[r2SCAN+rVV10] polar orthorhombic (Pca2_1) HfO2, Sn on 6.25% of cation sites, uncompensated O vacancies on 1.56% of O sites, stress-free, Hf30Sn2O63 SQS supercell, one configuration (remark: not checked against measurements): mean static dielectric constant at fixed strain = 21.4, one third of the trace of the optical dielectric tensor = 4.82, clamped static relative permittivity along a (long axis) = 19.1, ε_b at fixed strain (static) = 22.7, static dielectric constant parallel to the polarization axis c at constant strain = 22.5
[HSE] W-doped m-Hf0.5Zr0.5O2 (space group P21/c), 12.5% W and 6.25% charge-compensating vacancies on the cation sites, stress-free, Zr14Hf12W4O64 SQS supercell, one configuration: mean static dielectric constant at fixed strain = 18.7, lowest principal static dielectric constant at constant strain = 16.2, intermediate principal value of the clamped static dielectric tensor = 19.7, highest principal static relative permittivity at constant strain = 20.2
[r2SCAN+rVV10] Mg-doped monoclinic HfO2 (P21/c) with Mg on 6.25% of cation sites and charge-compensating vacancies on 3.12% of O sites, in-plane cell vectors of the polar phase's (111) plane scaled by +2% biaxial strain, own orientation of lowest energy, one special quasi-random Hf30Mg2O62 cell (remark: not checked against measurements): mean static dielectric constant at fixed strain = 18.2, clamped static out-of-plane κ for a long axis about 55° and a 2-fold axis about 55° to the film normal, the normal lying in the obtuse angle = 17.9, one third of the trace of the optical dielectric tensor = 4.57, lowest principal static dielectric constant at constant strain = 15.5, intermediate principal value of the clamped static dielectric tensor = 18.4, highest principal static relative permittivity at constant strain = 20.6
[GGA-PBEsol] ZrO2 in the tetragonal P42/nmc phase with 6.25% silicon substitution on the cation sublattice, in-plane cell vectors of the polar phase's (001) plane scaled by -1% biaxial strain, own orientation of lowest energy, one special quasi-random Zr30Si2O64 cell (remark: the same calculation in r2SCAN+rVV10 missed its lab check; the tetragonal cell is distorted, and is tetragonal only on average): mean static dielectric constant at fixed strain = 36.0, zero-frequency out-of-plane permittivity, strain-clamped, with in-plane fourfold axis = 41.7, lowest principal static dielectric constant at constant strain = 20.0, intermediate principal value of the clamped static dielectric tensor = 39.1, highest principal static relative permittivity at constant strain = 48.8